Computed values

gaseous SiH2(NsBu2), name: (di-sec-butylamido)dihydridosilicon; ωB97M-V//ωB97X-D3(BJ); Si 3p share of the extra electron's orbital in the relaxed anion 68 %; Si 3s share of the extra electron's orbital in the relaxed anion 18 %; H 1s share of the extra electron's orbital in the relaxed anion 7 %; root-mean-square radius of the extra electron's orbital in the relaxed anion 1.8 Å
gaseous SiMe(OSiH3), name: methyl(siloxo)silicon; ωB97M-V//ωB97X-D3(BJ); Si 3p share of the extra electron's orbital in the relaxed anion 88 %; O 2p share of the extra electron's orbital in the relaxed anion 5 %; root-mean-square radius of the extra electron's orbital in the relaxed anion 2.1 Å
gaseous Si(iPr)3, name: triisopropylsilicon; ωB97M-V//ωB97X-D3(BJ); Si 3p share of the extra electron's orbital in the relaxed anion 65 %; Si 3s share of the extra electron's orbital in the relaxed anion 17 %; C 2p share of the extra electron's orbital in the relaxed anion 9 %; H 1s share of the extra electron's orbital in the relaxed anion 4 %; root-mean-square radius of the extra electron's orbital in the relaxed anion 1.9 Å
gaseous SiF3(OSiH3), name: trifluoro(siloxy)silane; ωB97M-V//ωB97X-D3(BJ) (remark: the ion is at best metastable); Si 3p share of the extra electron's orbital in the relaxed anion 34 %; Si 3s share of the extra electron's orbital in the relaxed anion 27 %; O 2p share of the extra electron's orbital in the relaxed anion 13 %; F 2p share of the extra electron's orbital in the relaxed anion 11 %; share of the extra electron's orbital in the relaxed anion that lies outside the free atoms' occupied shells 10 %; root-mean-square radius of the extra electron's orbital in the relaxed anion 1.8 Å
gaseous SiH2(OMe), name: dihydrido(methoxo)silicon; ωB97M-V//ωB97X-D3(BJ); Si 3p share of the extra electron's orbital in the relaxed anion 67 %; Si 3s share of the extra electron's orbital in the relaxed anion 20 %; H 1s share of the extra electron's orbital in the relaxed anion 9 %; root-mean-square radius of the extra electron's orbital in the relaxed anion 1.8 Å
gaseous SiMe2I, name: iododimethylsilicon; ωB97M-V//ωB97X-D3(BJ); Si 3p share of the extra electron's orbital in the relaxed anion 50 %; Si 3s share of the extra electron's orbital in the relaxed anion 22 %; I 5p share of the extra electron's orbital in the relaxed anion 11 %; C 2p share of the extra electron's orbital in the relaxed anion 7 %; H 1s share of the extra electron's orbital in the relaxed anion 6 %; root-mean-square radius of the extra electron's orbital in the relaxed anion 2.0 Å
gaseous Si(vinyl)2, name: divinylsilicon; ωB97M-V//ωB97X-D3(BJ); Si 3p share of the extra electron's orbital in the relaxed anion 61 %; C 2p share of the extra electron's orbital in the relaxed anion 38 %; root-mean-square radius of the extra electron's orbital in the relaxed anion 2.4 Å
gaseous SiCl2(NH2)2, name: diaminodichlorosilane; ωB97M-V//ωB97X-D3(BJ) (remark: the ion is at best metastable); Si 3p share of the extra electron's orbital in the relaxed anion 28 %; Si 3s share of the extra electron's orbital in the relaxed anion 26 %; Cl 3p share of the extra electron's orbital in the relaxed anion 21 %; N 2p share of the extra electron's orbital in the relaxed anion 16 %; share of the extra electron's orbital in the relaxed anion that lies outside the free atoms' occupied shells 7 %; root-mean-square radius of the extra electron's orbital in the relaxed anion 2.0 Å
gaseous SiCl2(NiPr2), name: dichloro(diisopropylamido)silicon; ωB97M-V//ωB97X-D3(BJ); Si 3p share of the extra electron's orbital in the relaxed anion 37 %; Si 3s share of the extra electron's orbital in the relaxed anion 29 %; Cl 3p share of the extra electron's orbital in the relaxed anion 21 %; root-mean-square radius of the extra electron's orbital in the relaxed anion 1.9 Å
gaseous Si(SiH3)Cl3, name: trichloro(silyl)silane; ωB97M-V//ωB97X-D3(BJ); Si 3p share of the extra electron's orbital in the relaxed anion 36 %; Cl 3p share of the extra electron's orbital in the relaxed anion 34 %; Si 3s share of the extra electron's orbital in the relaxed anion 23 %; share of the extra electron's orbital in the relaxed anion that lies outside the free atoms' occupied shells 4 %; root-mean-square radius of the extra electron's orbital in the relaxed anion 2.1 Å
gaseous Si(GeH3)(OMe)3, name: (germyl)trimethoxysilane; ωB97M-V//ωB97X-D3(BJ) (remark: the ion is at best metastable); Si 3p share of the extra electron's orbital in the relaxed anion 25 %; Ge 4p share of the extra electron's orbital in the relaxed anion 15 %; Si 3s share of the extra electron's orbital in the relaxed anion 15 %; H 1s share of the extra electron's orbital in the relaxed anion 14 %; Ge 4s share of the extra electron's orbital in the relaxed anion 10 %; O 2p share of the extra electron's orbital in the relaxed anion 8 %
gaseous Si(SiMe3)F2, name: difluoro(trimethylsilyl)silicon; ωB97M-V//ωB97X-D3(BJ); Si 3p share of the extra electron's orbital in the relaxed anion 58 %; Si 3s share of the extra electron's orbital in the relaxed anion 19 %; F 2p share of the extra electron's orbital in the relaxed anion 9 %; C 2p share of the extra electron's orbital in the relaxed anion 5 %; share of the extra electron's orbital in the relaxed anion that lies outside the free atoms' occupied shells 5 %; root-mean-square radius of the extra electron's orbital in the relaxed anion 2.0 Å
gaseous SiBrI, name: bromoiodosilylene; ωB97M-V//ωB97X-D3(BJ); Si 3p share of the extra electron's orbital in the relaxed anion 82 %; I 5p share of the extra electron's orbital in the relaxed anion 8 %; Br 4p share of the extra electron's orbital in the relaxed anion 7 %; root-mean-square radius of the extra electron's orbital in the relaxed anion 2.0 Å
gaseous SiH2(vinyl), name: dihydrido(vinyl)silicon; ωB97M-V//ωB97X-D3(BJ); Si 3p share of the extra electron's orbital in the relaxed anion 67 %; Si 3s share of the extra electron's orbital in the relaxed anion 17 %; C 2p share of the extra electron's orbital in the relaxed anion 10 %; H 1s share of the extra electron's orbital in the relaxed anion 5 %; root-mean-square radius of the extra electron's orbital in the relaxed anion 1.9 Å
gaseous Si(nPr), name: propylsilicon; ωB97M-V//ωB97X-D3(BJ); Si 3p share of the extra electron's orbital in the relaxed anion 96 %; root-mean-square radius of the extra electron's orbital in the relaxed anion 2.0 Å
gaseous SiH2Cl2, name: dichlorosilane (DCS); ωB97M-V//ωB97X-D3(BJ); Si 3p share of the extra electron's orbital in the relaxed anion 46 %; Cl 3p share of the extra electron's orbital in the relaxed anion 30 %; Si 3s share of the extra electron's orbital in the relaxed anion 18 %; root-mean-square radius of the extra electron's orbital in the relaxed anion 2.0 Å